Computed values

CaBi$_2$ZrO$_6$ (space group R$\bar{3}$) | r2SCAN (remark: without LO-TO splitting) | highest zone-center phonon: 661 cm⁻¹
η-AuSn$_4$ (space group Ccce) | PET-OMat-S (machine-learned potential) (remark: without LO-TO splitting) | highest zone-center phonon: 129 cm⁻¹
TiSe$_2$ (space group P6$_3$mc), -0.8% biaxial strain parallel to (0001) | optB88-vdW (remark: without LO-TO splitting) | highest zone-center phonon: 304 cm⁻¹
FrK$_2$F$_3$ (space group P$\bar{3}$m1), +2.4% uniaxial deformation along [0001], cell otherwise fixed | SG4 (remark: without LO-TO splitting) | highest zone-center phonon: 257 cm⁻¹
ordered Hf$_{0.25}$Zr$_{0.75}$Br$_2$ (space group R3m), using the HfZr$_3$Cl$_8$ cell parameters | SevenNet-0+D3(BJ) (machine-learned potential) (remark: without LO-TO splitting) | highest zone-center phonon: 247 cm⁻¹
ordered PbSe$_{0.5}$Te$_{0.5}$ (space group R$\bar{3}$m) | r2SCAN (remark: without LO-TO splitting) | highest zone-center phonon: 140 cm⁻¹
CdSe (space group R3m) | r2SCAN (remark: without LO-TO splitting) | highest zone-center phonon: 199 cm⁻¹
In3AsS3 (space group Cm), +4.5% uniaxial strain along [001] | r2SCAN (remark: without LO-TO splitting) | highest zone-center phonon: 342 cm⁻¹
ordered GeS$_{0.5}$Te$_{0.5}$Se (space group Cm) | rVV10 (remark: without LO-TO splitting) | highest zone-center phonon: 357 cm⁻¹
ScGaAlN$_3$ (space group Imm2), under 7.5 GPa pressure | r2SCAN (remark: without LO-TO splitting) | highest zone-center phonon: 677 cm⁻¹
TaIr$_5$ (space group Cmmm), +1.5% biaxial strain parallel to (001) | PBEsol (remark: without LO-TO splitting) | highest zone-center phonon: 197 cm⁻¹
Ni$_6$TaSb (space group Cmmm) | PET-OMat-S (machine-learned potential) (remark: without LO-TO splitting) | highest zone-center phonon: 260 cm⁻¹
CuZrSn (space group P63mc) | PET-OMat-S (machine-learned potential) (remark: without LO-TO splitting) | highest zone-center phonon: 208 cm⁻¹
TaCoGe (space group P4/nmm), using the ZrCoGe cell parameters | r2SCAN (remark: without LO-TO splitting) | highest zone-center phonon: 256 cm⁻¹
ordered NaTa$_{0.5}$Nb$_{0.5}$O$_3$ (space group Imm2) | PBEsol (remark: without LO-TO splitting) | highest zone-center phonon: 949 cm⁻¹
Ca2N2S (space group C2/c), -0.8% uniaxial strain along [010] | SevenNet-l3i5 (machine-learned potential) (remark: without LO-TO splitting) | highest zone-center phonon: 1675 cm⁻¹
RuNi$_3$ (space group I4/mmm) | HSE06 (remark: doubtful: the cells may be in different spin or electronic states, so their differences needn't come from the stated change; without LO-TO splitting) | highest zone-center phonon: 289 cm⁻¹
Ta$_2$V$_5$ (space group I4/mmm) | PBEsol (remark: without LO-TO splitting) | highest zone-center phonon: 270 cm⁻¹
CsIrSe$_2$ (space group R3m) | r2SCAN (remark: without LO-TO splitting) | highest zone-center phonon: 214 cm⁻¹
ordered ScTlS$_{0.5}$Se$_{1.5}$ (space group P3m1) | PBEsol (remark: without LO-TO splitting) | highest zone-center phonon: 310 cm⁻¹
InGa$_4$N$_2$As$_3$ (space group R3m), under 1.5 GPa pressure | PET-OMAD-S (machine-learned potential) (remark: without LO-TO splitting) | highest zone-center phonon: 600 cm⁻¹
tetragonal SnHgK2Te4 (space group I-42m, No. 121), on the lattice of Rb2HgSnTe4 | PET-OMAD-S (machine-learned potential) (remark: without LO-TO splitting) | highest zone-center phonon: 181 cm⁻¹
chalcopyrite AgGaTe$_2$, -2.25% uniaxial deformation along [110], cell otherwise fixed | r2SCAN (remark: without LO-TO splitting) | highest zone-center phonon: 207 cm⁻¹
KLaO$_2$ (space group P6$_3$/mmc) | HSE06 (remark: without LO-TO splitting) | highest zone-center phonon: 451 cm⁻¹